Calculated properties

Q: What does HSE give for O on C's site next to Ti on Si's site in 4H-SiC [P63mc] (4H polytype, charge +1, spin 1/2, on the hexagonal site of C and the quasi-cubic site of Si, about Cs symmetry, nucleus: Si with 3 C at 1.83 to 1.86 Å and 1 O at 1.92 Å, 3.04 Å from the atom with the most spin) (remark: the isotropic part lacks core polarization)?
A: The principal ²⁹Si hyperfine value (smallest in size) is -8.41 MHz, the principal ²⁹Si hyperfine value (middle in size) is -8.81 MHz and the principal ²⁹Si hyperfine value (largest in size) is -9.06 MHz.

Task: estimate the HSE result for the V_Si–Bi_Si complex in diamond cubic Si [Fd3̄m] (charge 0, spin 1/2, about Cs symmetry, nucleus: Si with 4 Si at 2.36 Å, 6.66 Å from the atom with the most spin) (remark: the ground state is unsure; may be spin-contaminated; rough, as it's sensitive to the k-mesh; the isotropic part lacks core polarization).
Answer: principal ²⁹Si hyperfine value (smallest in size) 18.6 MHz, principal ²⁹Si hyperfine value (middle in size) 19.4 MHz and principal ²⁹Si hyperfine value (largest in size) 31.6 MHz